Calculated properties

Within HSE06-D3(BJ)//r2SCAN+rVV10, the reaction Ga* + 3 F* + 2 SiBr4(g) → Ga vacancy + GaFBr2(g) + 2 SiFBr3(g) at a top Ga atom (originally bonded to 3 F and 2 O) on fluorinated β-Ga2O3(010), θ(F) = 11.6 nm⁻² (1.37 nm² supercell) (remark: r2SCAN+rVV10 missed its lab check on which materials etch; the surface is metastable, as it has a lower form) is found to have an overall energy of reaction per atom etched of 2.31 eV.